GGA-PBEsol predicts that titanium orthosilicate (space group I41/a, no. 88) has a lowest q = 0 optical phonon frequency ν_opt (minus sign if imaginary) of 225.4 cm⁻¹, an orientationally averaged electronic relative permittivity εr,∞ of 6.194, an orientationally averaged refractive index in the long-wavelength limit of 2.489 and a birefringence Δn (ne − no) of -0.040.
HSE predicts that the barium gallium niobium oxide Ba2GaNbO6 (space group I4/mmm, no. 139) (in the Sr2GaNbO6 lattice) has a mean nearest-neighbour (NN) spacing of 2.125 Å and an average distance from the Ba site to its 12 nearest neighbors of 2.783 Å.
GGA-PBEsol gives intermetallic InAuNiSn (space group P3m1, no. 156) ((11-20) plane strained biaxially by +1.5%) (remark: doubtful) an elastic strain energy of 3.447 meV atom⁻¹.
vdW-DF-cx gives intermetallic SrLaAg2Sn2 (space group P-3m1, no. 164) a DOS within ~0.2 eV of EF of 0.468 states/eV per atom.
mBEEF gives intermetallic W2Al (space group I4/mcm, no. 140) a DOS within ~0.2 eV of EF of 0.605 states/eV per atom.
PET-MAD-S 1.6 (machine-learned potential) predicts that ZrMoN (space group P4/nmm) has an elastic modulus C44 of 118.0 GPa, a ν_VRH of 0.260, a vL (polycrystal) of 7.047 km/s, a polycrystalline shear wave velocity of 4.012 km/s and an elastic-constant Debye temperature TD of 557.8 K.
GGA-PBEsol predicts that MgTlBi (space group F-43m) has a bulk modulus B0 of 38 GPa.
r²SCAN gives intermetallic SrIrZn2 (space group R3m, no. 160) ((0001) plane strained biaxially by -3%) a strain perpendicular to the (0001) plane of 1.787 %.
vdW-DF gives TaGe (space group P-6m2) a formation energy from the elements of 0.0 eV per atom.
When unstrained ZnSe (cubic, F-43m) is measured, the band gap is 2.67 eV (300 K). r²SCAN predicts that zinc monoselenide (space group P3m1, no. 156) (in the ZnS lattice) has a calculated band gap of 2.6 eV.
r²SCAN gives intermetallic AgCu5 (space group P4/mmm, no. 123) (uniaxial strain ∥ [110]: -1.5%) a mass density of 9.466 g cm⁻³, a mean nearest-neighbour (NN) spacing of 2.524 Å and a largest Cu–ligand distance in the first coordination shell of 2.750 Å.
HSE predicts that Cu5In (space group C2/m) has a DOS within ~0.2 eV of EF of 0.244 states/eV per atom.